Simulation summary

[vdW-DF-cx] Y3PdNiCuAl3 (No. 143), Ni_i[0] center, vs. pure elements, 27 atoms/cell (remark: doubtful: it includes the strain energy of another functional's geometry): ΔEf = 0.98 eV
[r²SCAN+SOC] La4AgZn3 (No. 123), Sc_La center (next to 4 Ag, 6 La and 4 Zn), 1 out of 16: density of states within about 0.4 eV of the Fermi energy = 0.906 states/eV per atom
[TM] Hf4Zr2CN5 (No. 12), P_N center (site 2 of 3), 1 out of 15 (remark: doubtful: it includes the strain energy of another functional's geometry): substitution energy = 3.28 eV
[rVV10] Ga8TeSe5S2 (Pm), neutral Ga vacancy (site 5 of 8), 32-atom cell, from the pure elements: ΔEf = 2.28 eV
[MACE-MPA-0 (machine-learned potential)] RhPdCuIn (F-43m), neutral Rh-on-Cu antisite, 32-atom cell, from the pure elements: ΔEf = 0.81 eV
[PBEsol] Ni9Ga2As (No. 123), Ni_Ga[0] center, vs. pure elements, 48 atoms/cell: ΔEf = 1.81 eV
[LDA] Ti3MoC3 (Cmcm), (001) surface, 8.6 Å film: WF = 4.56 eV
[r2SCAN] NbNi (No. 51): density of states within about 0.4 eV of the Fermi energy = 0.957 states/eV per atom
[r²SCAN+SOC] HfTa3Si2 (No. 42), Hf_Ta[0] center (next to 4 Hf, 4 Si and 7 Ta), vs. pure elements, 36 atoms/cell (remark: doubtful: it includes the strain energy of another functional's geometry): ΔEf = -0.19 eV
[r2SCAN] Mn5Al8 (No. 160): density of states within about 0.4 eV of the Fermi energy = 0.476 states/eV per atom, spin polarization around the Fermi energy = -23.53 %, maximum spin magnetic moment on a single atom = 3.388 μB
[PBEsol] Ta5Cu4Ge4 (No. 87) (remark: without LO-TO splitting): ω_max(Γ) = 289 cm^-1
[r2SCAN] MgB4 (Pnma), Cu substituting for B (6-fold site), 1 in 32: substitution energy = 2.94 eV
[LDA] Zr3TiN4 (I4/mmm), C substituting for N (next to 1 Ti and 5 Zr), 1 in 16: density of states within about 0.4 eV of the Fermi energy = 0.379 states/eV per atom
[r2SCAN] CaNi4Sb2 (No. 140): density of states within about 0.4 eV of the Fermi energy = 0.594 states/eV per atom
[LDA] TlAsTe2 (R3m), neutral Tl vacancy, 28-atom cell, from the pure elements: ΔEf = 0.69 eV
[r2SCAN] Pt4CuSn (C2/m), (100) surface, 4.4 Å film: average nearest-neighbor distance ⟨dNN⟩ = 2.631 Å, slab thickness d between the centres of the outermost atoms = 2.983 Å, min. internuclear distance = 2.593 Å
[HSE06] SrAgCrTe3 (P21/m), (001) surface, 9.4 Å film: theoretical E_gap = 0.00 eV
[HSE06] Ti3Ru2Pt (P4/mmm), (101) surface, 11.7 Å film: WF = 3.60 eV
[TM] CsRbMgSn (No. 38), Sb_Sn center (site 1 of 2), 1 out of 8 (remark: doubtful: it includes the strain energy of another functional's geometry): substitution energy = -0.74 eV
[PBEsol] CsYSnCl6 (No. 149): E_form = -1.90 eV per atom
[mBEEF] EuZn2SiGe (No. 63) (remark: doubtful: it includes the strain energy of another functional's geometry): ΔH_mix relative to EuZn2Si2 (I4/mmm) and EuZn2Ge2 (I4/mmm) = 9.146 meV/atom
[r2SCAN] Ni3N (P6322), neutral Ni vacancy, 24-atom cell, N-rich: ΔEf = 0.82 eV
[PBEsol] Y2GeSb (No. 63), (001) facet, t_film = 8.2 Å: density of states within about 0.2 eV of the Fermi energy = 0.554 states/eV per atom
[LDA] AuCuIn2Sn4 (P3m1), neutral In-on-Cu antisite, 32-atom cell (remark: doubtful: the cell, or its vacuum, may be too small for this result): density of states within about 0.4 eV of the Fermi energy = 0.411 states/eV per atom